Computed values

potassium cadmium fluoride KCd₂F₅ (#71); hybrid DFT (HSE06); computed maximum bandgap in the neighbourhood of the Fermi energy 5.465 eV; computed energy gap between occupied and unoccupied states 5.465 eV
beryllium diphosphide (BeP₂) (#15); hybrid DFT (HSE06); computed maximum bandgap in the neighbourhood of the Fermi energy 1.539 eV; computed energy gap between occupied and unoccupied states 1.539 eV
calcium tungstate (CaWO₄) (#13); DFT (LDA); computed maximum bandgap in the neighbourhood of the Fermi energy 3.150 eV; computed energy gap between occupied and unoccupied states 3.150 eV
MnC₆N₆H₈O₂ (#12), neutral vacancy on the O sublattice, 46-atom supercell; r2SCAN+rVV10; computed maximum bandgap in the neighbourhood of the Fermi energy 2.618 eV; computed energy gap between occupied and unoccupied states 2.618 eV
MgAl2Se4 (I-42m), Sb substituting for Se, 1 in 20; hybrid DFT (HSE06); computed maximum bandgap in the neighbourhood of the Fermi energy 1.358 eV; computed energy gap between occupied and unoccupied states 1.358 eV; total spin magnetic moment of the cell 1 μB; maximum local spin moment 0.350 μB
lanthanum yttrium oxide La₃YO₆ (#187), neutral vacancy on the La sublattice (site 2 of 3), 30-atom supercell; DFT-PBEsol (remark: doubtful: the moment doesn't fit the electron count, so bands are partly filled on this k-mesh); computed maximum bandgap in the neighbourhood of the Fermi energy 2.542 eV; computed energy gap between occupied and unoccupied states 0.000 eV
AgNiSO₄F (#2); DFT-PBEsol; computed maximum bandgap in the neighbourhood of the Fermi energy 0.931 eV; computed energy gap between occupied and unoccupied states 0.931 eV
zirconium diselenide (ZrSe₂) (#12), Cl atom occupying a Se lattice site, 1 in every 24 substituted; HSE06+D3(BJ); computed maximum bandgap in the neighbourhood of the Fermi energy 0.601 eV; computed energy gap between occupied and unoccupied states 0.000 eV; vs experiment: undoped ZrSe2 (1T, P-3m1): band gap 1.1 eV
W₃MoSe₅Te₃ (#1), S atom occupying a Te lattice site (next to 3 W), 1 in every 12 substituted; r2SCAN+rVV10; computed maximum bandgap in the neighbourhood of the Fermi energy 1.033 eV; computed energy gap between occupied and unoccupied states 1.033 eV
cadmium mercury telluride Cd₃HgTe₄ (#25), Al atom occupying a Cd lattice site (site 2 of 2), 1 in every 12 substituted; DFT-PBEsol; computed maximum bandgap in the neighbourhood of the Fermi energy 0.254 eV; computed energy gap between occupied and unoccupied states 0.000 eV; vs experiment: Cd0.75Hg0.25Te (alloy, F-43m): optical gap 1.03 eV (film, electrodeposited, annealed at 300 C, optical absorption)
sodium lanthanum thallium telluride NaLa₂TlTe₄ (#10), Cd atom occupying a Tl lattice site, 1 in every 4 substituted; vdW-DF-cx; computed maximum bandgap in the neighbourhood of the Fermi energy 0.742 eV; computed energy gap between occupied and unoccupied states 0.000 eV
cesium potassium gold phosphide Cs₃KAu₂P₂ (#6); hybrid DFT (HSE06); computed maximum bandgap in the neighbourhood of the Fermi energy 1.380 eV; computed energy gap between occupied and unoccupied states 1.380 eV
NbSeI₃ (#15), As atom occupying a Se lattice site, 1 in every 8 substituted; HSE06+D3; computed maximum bandgap in the neighbourhood of the Fermi energy 1.058 eV; computed energy gap between occupied and unoccupied states 1.058 eV; total spin magnetic moment of the cell 1 μB; maximum local spin moment 0.390 μB
Ag2HgSnS2Te2 (Fmm2); r2SCAN0; computed maximum bandgap in the neighbourhood of the Fermi energy 1.110 eV; computed energy gap between occupied and unoccupied states 1.110 eV
SrYCuSeTe₂ (#63), Ni atom occupying a Cu lattice site, 1 in every 6 substituted; BEEF-vdW (remark: doubtful); computed maximum bandgap in the neighbourhood of the Fermi energy 0.470 eV
rhombohedral germanium telluride; hybrid DFT (HSE06); computed maximum bandgap in the neighbourhood of the Fermi energy 0.748 eV; computed energy gap between occupied and unoccupied states 0.748 eV; vs experiment: optical gap 0.8 eV (crystalline, approximate absorption edge, probably Burstein-shifted above the true gap)
CsH₄MnO₂F₄ (#15), neutral vacancy on the H sublattice (site 2 of 2), 24-atom supercell; DFT (r2SCAN) (remark: doubtful); computed maximum bandgap in the neighbourhood of the Fermi energy 1.374 eV
NaAgO (Cmme), Co substituting for Ag, 1 in 8; r2SCAN+rVV10; computed maximum bandgap in the neighbourhood of the Fermi energy 0.842 eV; computed energy gap between occupied and unoccupied states 0.842 eV
ZrTe₂S₆ (#12); rev-vdW-DF2; computed maximum bandgap in the neighbourhood of the Fermi energy 0.947 eV; computed energy gap between occupied and unoccupied states 0.947 eV
CuRhSiS₄ (#74); evGW0@r2SCAN; computed maximum bandgap in the neighbourhood of the Fermi energy 1.617 eV; computed energy gap between occupied and unoccupied states 1.617 eV
In₆NPAs₄ (#6), neutral vacancy on the In sublattice (site 5 of 6), 24-atom supercell; hybrid DFT (HSE06); computed maximum bandgap in the neighbourhood of the Fermi energy 0.322 eV; computed energy gap between occupied and unoccupied states 0.000 eV
cadmium mercury zinc telluride CdHgZn₅Te₇ (#160), neutral Cd antisite on the Zn site (site 5 of 5), 42-atom supercell; DFT (LDA); computed maximum bandgap in the neighbourhood of the Fermi energy 0.412 eV; computed energy gap between occupied and unoccupied states 0.412 eV
In2Ga2P3As (Amm2); r2SCAN+rVV10; computed maximum bandgap in the neighbourhood of the Fermi energy 1.046 eV; computed energy gap between occupied and unoccupied states 1.046 eV
zinc iridium telluride ZnIr₂Te₄ (#141), In atom occupying a Zn lattice site, 1 in every 4 substituted; hybrid DFT (HSE06); computed maximum bandgap in the neighbourhood of the Fermi energy 0.753 eV; computed energy gap between occupied and unoccupied states 0.000 eV